{"formula": "V4ZnAlC2", "sg": "P-6m2, no. 187", "xc": "optB86b-vdW", "density of states within about 0.2 eV of the Fermi level [states/eV per atom]": 0.596}
{"formula": "ordered Hf0.75Zr0.25O2", "sg": "P2/m, no. 10", "xc": "DFT (r2SCAN)", "formation energy [eV/atom]": -3.7}